DFT results

formula; case; functional; remark; molecular adsorption energy (negative if bound) [eV]
methylated amorphous SiO₂ with 2.8 Si-CH₃/nm² and 1.4 OH/nm² (model of SiOCH); "bis(ethylcyclopentadienyl)ruthenium adsorbed on a full inhibitor layer of HCOOH (bound by HCOOH + OH* → CHO2* + H2O; 1.4 per nm²), 1.45 nm² supercell"; ωB97M-V//r²SCAN+rVV10; "not checked against measurements; one patch of a glass that a learned potential made; the slab may have a lower form"; -0.77
amorphous Si3N4 with 4.3 NH2 and 4.3 NH per nm²; "H2 adsorbed on a full inhibitor layer of acetylacetone (enol) (bound by Hacac + NH2* → C5H7O2* + NH3; 3.4 per nm²), 1.16 nm² cell"; rev-vdW-DF2//r²SCAN+rVV10; "r2SCAN+rVV10 missed its lab check on layers' densities and losses; one patch of a glass that a learned potential made; the slab has a lower form"; -0.08
Pt (111), bare; "HfCl4 adsorbed on a full inhibitor layer of acetylacetone (enol) (bound by Hacac → C5H7O2* + ½ H2; 2.4 per nm²), less one molecule per cell,, 1.67 nm² supercell"; rev-vdW-DF2//r²SCAN+rVV10; not checked against measurements; -1.65
Ru (0001), bare; "(1-ethyl-1,4-cyclohexadiene)(ethylbenzene)ruthenium adsorbed on a full inhibitor layer of pyridine (bound by pyridine → pyridine*; 2.5 per nm²), 1.57 nm² supercell"; rev-vdW-DF2//r²SCAN+rVV10; not checked against measurements; -0.91
clean TiN (100) facet; "HfCl4 adsorbed on a full inhibitor layer of aniline (bound by aniline → C6H6N* + ½ H2; 4.5 per nm²), less one molecule per cell,, 1.78 nm² supercell"; optB88-vdW//r²SCAN+rVV10; not checked against measurements; -0.74
H-passivated Si(100)-2×1 with each dimer atom bonded to one H; BCl3 adsorbed, 1.18 nm² supercell; rev-vdW-DF2//r²SCAN+rVV10; not checked against measurements; -0.26
amorphous Si2N2O with 1.7 NH2, 3.4 OH and 3.4 NH per nm²; "MoO2Cl2 adsorbed on a full inhibitor layer of (dimethylamino)trimethylsilane (bound by SiMe3(NMe2) + H* → SiC3H9* + C2H7N; 2.5 per nm²), 1.18 nm² cell"; r²SCAN+rVV10; "not checked against measurements; one patch of a glass that a learned potential made; the slab has a lower form"; -0.47
amorphous HfO₂ with 6.7 OH/nm²; 1,3-dimethylimidazol-2-ylidene adsorbed, 1.19 nm² supercell; optB88-vdW//r²SCAN+rVV10; "not checked against measurements; one patch of a glass that a learned potential made"; -1.74
H-covered Co(0001) (1 ML, fcc sites); (dimethylamino)trimethylsilane adsorbed, 0.84 nm² supercell; r²SCAN+rVV10; not checked against measurements; -0.64
W (110), bare; "tetrakis(ethylmethylamido)hafnium adsorbed on a full inhibitor layer of acetic acid (bound by AcOH → C2H3O2* + ½ H2; 7.4 per nm²), less one molecule per cell,, 1.48 nm² supercell"; optB88-vdW//r²SCAN+rVV10; not checked against measurements; -0.78
Cu (111), bare; "HfCl4 adsorbed on a full inhibitor layer of methanesulfonic acid (bound by MeSO3H → CH3SO3* + ½ H2; 5.4 per nm²), less one molecule per cell,, 1.48 nm² supercell"; optB88-vdW//r²SCAN+rVV10; "not checked against measurements; the inhibitors move aside, over an unknown barrier; the reference layer relaxed to a lower form"; -2.13
bare C54-TiSi₂(001) slab; acetic acid adsorbed, 1.57 nm² supercell; optB88-vdW//r²SCAN+rVV10; "not checked against measurements; includes a rearrangement of the surface; the slab has a lower form"; -2.10
hydroxylated (1̄11) surface of monoclinic ZrO₂, with 4.5 bridging OH groups per nm²; "bis(ethylcyclopentadienyl)ruthenium adsorbed on a full inhibitor layer of aniline (bound by aniline + OH* → C6H6N* + H2O; 2.3 per nm²), 1.33 nm² supercell"; rev-vdW-DF2//r²SCAN+rVV10; not checked against measurements; -0.86
amorphous Al₂O₃ with 7.2 OH/nm²; "bis(cyclopentadienyl)dihydridomolybdenum adsorbed on a full inhibitor layer of (dimethylamino)trimethylsilane (bound by SiMe3(NMe2) + H* → SiC3H9* + C2H7N; 2.7 per nm²), less one molecule per cell,, 1.11 nm² supercell"; optB88-vdW//r²SCAN+rVV10; "not checked against measurements; one patch of a glass that a learned potential made; the slab has a lower form"; -1.08
Cu2O(100) with 5.6 bridging OH per nm² (a model of copper's native oxide), carrying the product of O-H* + MoCl5 → O-MoCl4* + HCl; H2 adsorbed, 1.43 nm² supercell; optB88-vdW//r²SCAN+rVV10; not checked against measurements; -0.06
amorphous TiO₂ with 4.1 OH/nm²; "HfCl4 adsorbed on a full inhibitor layer of trimethoxy(propyl)silane (bound by Si(nPr)(OMe)3 + H* → SiC5H13O2* + CH4O; 2.0 per nm²), 1.46 nm² supercell"; rev-vdW-DF2//r²SCAN+rVV10; "not checked against measurements; it binds more strongly between the inhibitors; one patch of a glass that a learned potential made"; -1.22
amorphous InGaZnO₄ with 6.9 OH/nm²; "bis(ethylcyclopentadienyl)ruthenium adsorbed on a full inhibitor layer of butanethiol (bound by BuSH + OH* → C4H9S* + H2O; 5.2 per nm²), less one molecule per cell,, 1.16 nm² supercell"; optB88-vdW//r²SCAN+rVV10; "not checked against measurements; one patch of a glass that a learned potential made; the slab has a lower form"; -0.98
Mo (110), bare; "trimethylgallium adsorbed on a full inhibitor layer of butanethiol (bound by BuSH → C4H9S* + ½ H2; 5.9 per nm²), 1.54 nm² supercell"; optB88-vdW//r²SCAN+rVV10; not checked against measurements; -0.51
amorphous Ta₂O₅ with 4.7 OH/nm²; "tricarbonyl(trimethylenemethane)ruthenium adsorbed on a full inhibitor layer of bis(dimethylamino)dimethylsilane (bound by SiMe2(NMe2)2 + H* → SiC4H12N* + C2H7N; 3.1 per nm²), less one molecule per cell,, 1.27 nm² supercell"; rev-vdW-DF2//r²SCAN+rVV10; "not checked against measurements; one patch of a glass that a learned potential made; the slab has a lower form"; -0.41